Simulation summary

At the GGA-PBE level, a C-for-N substitution (CN) in cubic antiperovskite Ba3NBi (25% C) shows a net μ_spin per cell of 0.926 μB.

At the GGA-PBEsol level, a neutral missing O atom (VO) in Ba2ZrTiO6 (Fm-3m) (30-atom cell) (remark: doubtful: the moment doesn't fit the electron count, so bands are partly filled on this k-mesh) shows a net μ_spin per cell of 0.978 μB and a largest atomic spin magnetic moment of 0.093 μB.

At the PBEsol+D3(BJ) level, a neutral missing Mg atom (VMg) in beta-magnesium dichloride (P-3m1) (under +1% of biaxial strain in the (0001) plane, 27-atom cell) shows a net μ_spin per cell of 1.992 μB and a largest atomic spin magnetic moment of 0.220 μB.

At the GGA-PBE level, the neutral Ti self-interstitial (Ti(i)) in barium titanium sulfide (Pm) (30-atom cell) (remark: doubtful: the moment doesn't fit the electron count, so bands are partly filled on this k-mesh) shows a net μ_spin per cell of 0.607 μB and a largest atomic spin magnetic moment of 0.150 μB.

At the PBEsol+D3(BJ) level, As substituting for S (site 4 of 4) in SrB4S7 (Pmn21) (7.14% As) shows a net μ_spin per cell of 1 μB and a largest atomic spin magnetic moment of 0.279 μB.

According to r²SCAN, a neutral missing vanadium atom (Va(V)) in wakefieldite (yttrium orthovanadate) (36-atom cell) has a net μ_spin per cell of 1.003 μB and a largest atomic spin magnetic moment of 0.387 μB.

At the GGA-PBEsol level, a Se-for-Cl substitution (SeCl) in CsLaAsCl (R3m) (1 in 7) (remark: doubtful) shows a net μ_spin per cell of 0.210 μB and a largest atomic spin magnetic moment of 0.018 μB.

According to WC, a Sb-for-Se substitution (SbSe) (3-fold site) in a sheet of bismuth(III) selenide (8.33% Sb) (remark: doubtful: the moment doesn't fit the electron count, so bands are partly filled on this k-mesh) has a net μ_spin per cell of 0.648 μB and a largest atomic spin magnetic moment of 0.198 μB.